Calculated properties

With a mean-field microkinetic model on optB88-vdW//rev-vdW-DF2 (worse than guessing on published processes), we obtain for thermal ALD of CuAl2 on Al-terminated θ-CuAl2(001) from Cu(dmap)2, then Al(CH3CH(CH2)CH3)3 (doses: 10 Pa for 2 s then 100 Pa for 10 s, with 5 s purges, dmap: 1-dimethylamino-2-propoxide) (remark: this model missed its lab check; the precursor already loosens a ligand as it lands; the model has no sink for the precursor's carbon, so any that stays limits growth; saturation is unsure, as dense layers rebuild the surface; no growth of CuAl2, with solid C favoured; that may be false, as this functional puts deposition too far uphill; the co-reactant alone keeps depositing its own metal) a net Al GPC at 200 °C of 0.00 atoms/nm² and a net Cu GPC at 200 °C of 0.0053 atoms/nm². With a mean-field microkinetic model on rev-vdW-DF2 (worse than guessing on published processes), we obtain for thermal ALD of Ni2Al3 on Al-terminated Ni2Al3(10-11) from Ni(dmap)2, then Al(CH3)2Cl, then H2 (doses: 10 Pa for 2 s then 100 Pa for 10 s then 100 Pa for 10 s, with 5 s purges, dmap: 1-dimethylamino-2-propoxide) (remark: this model missed its lab check; growth from the precursor alone may be false; the precursor already loosens a ligand as it lands; the model has no sink for the precursor's carbon, so any that stays limits growth; saturation is unsure, as dense layers rebuild the surface; self-limited growth, with solid C favoured; the amount may depend on the film's assumed reach) a net Al GPC at 300 °C of 4.5 atoms/nm² and a net Ni GPC at 300 °C of 3.9 atoms/nm². With a mean-field microkinetic model on optB88-vdW//rev-vdW-DF2 (worse than guessing on published processes), we obtain for the thermal ALD process for RuAl with Ru₃(CO)₁₂ as the first precursor and AlH(CH₃)₂ as the second reactant on Al- and Ru-co-terminated RuAl(110) (doses: 10 Pa for 2 s then 100 Pa for 10 s, with 5 s purges) (remark: this model missed its lab check; growth from the precursor alone may be false; the model has no sink for the precursor's carbon, so any that stays limits growth; saturation is unsure, as dense layers rebuild the surface; no growth of RuAl, with solid C favoured; that may be false, as this functional puts deposition too far uphill) a net Al GPC at 100 °C of 0.00 atoms/nm², a net Ru GPC at 100 °C of 0.00 atoms/nm², a net Al GPC at 400 °C of 0.00 atoms/nm² and a net Ru GPC at 400 °C of 0.00 atoms/nm². Calculations on thermal ALD of Al3Ta on Al-terminated Al3Ta(110) from Ta((CH3)3CN)(N(CH3)2)3, then AlCl3, then H2 (doses: 10 Pa for 2 s then 100 Pa for 10 s then 100 Pa for 10 s, with 5 s purges) with a mean-field microkinetic model on rev-vdW-DF2 (worse than guessing on published processes) (remark: this model missed its lab check; growth from the precursor alone may be false; the model has no sink for the precursor's carbon, so any that stays limits growth; some by-products' volatility is assumed; saturation is unsure, as dense layers rebuild the surface; no growth of Al3Ta, with solid TaC favoured; that may be false, as this functional puts deposition too far uphill) yield a net Al GPC at 200 °C of -0.014 atoms/nm² and a net Ta GPC at 200 °C of 0.00 atoms/nm². With a mean-field microkinetic model on RPBE//rev-vdW-DF2 (worse than guessing on published processes), we obtain for thermal ALD of NiAl on Al/Ni-terminated NiAl(110) from Ni(dmap)2, then AlCl3, then H2 (doses: 10 Pa for 2 s then 100 Pa for 10 s then 100 Pa for 10 s, with 5 s purges, dmap: 1-dimethylamino-2-propoxide) (remark: this model missed its lab check; growth from the precursor alone may be false; the model has no sink for the precursor's carbon, so any that stays limits growth; saturation is unsure, as dense layers rebuild the surface; no growth of NiAl; that may be false, as this functional puts deposition too far uphill) a net Al GPC at 100 °C of 0.00 atoms/nm², a net Ni GPC at 100 °C of 0.00 atoms/nm², a net Al GPC at 200 °C of 0.00 atoms/nm², a net Ni GPC at 200 °C of 0.00 atoms/nm², a net Al GPC at 300 °C of 0.00 atoms/nm² and a net Ni GPC at 300 °C of 0.00 atoms/nm². With a mean-field microkinetic model on RPBE//rev-vdW-DF2 (worse than guessing on published processes), we obtain for CoAl on Al/Co-terminated CoAl(110) (thermal ALD, dosing order: Co(Me-amd)2, Al(C₂H₅)₃) (doses: 10 Pa for 2 s then 100 Pa for 10 s, with 5 s purges, Me-amd: N,N'-dimethylacetamidinate) (remark: this model missed its lab check; the model has no sink for the precursor's carbon, so any that stays limits growth; no growth of CoAl, with solid C favoured; that may be false, as this functional puts deposition too far uphill) a net Al GPC at 300 °C of 0.00 atoms/nm². With a mean-field microkinetic model on r²SCAN+rVV10//rev-vdW-DF2 (worse than guessing on published processes), we obtain for thermal ALD of TiAl on Al-terminated γ-TiAl(110) from Ti(N(CH3)2)2Cl2, then Al(C2H5)3 (doses: 10 Pa for 2 s then 100 Pa for 10 s, with 5 s purges) (remark: this model missed its lab check; growth from the precursor alone may be false; the model has no sink for the precursor's carbon, so any that stays limits growth; saturation is unsure, as dense layers rebuild the surface; the slab's lower magnetic state isn't used; no growth of TiAl, with solid TiC favoured; that may be false, as this functional puts deposition too far uphill) a net Al GPC at 100 °C of 0.00 atoms/nm², a net Ti GPC at 100 °C of 0.00 atoms/nm², a net Al GPC at 300 °C of 0.00 atoms/nm² and a net Ti GPC at 300 °C of 0.00 atoms/nm².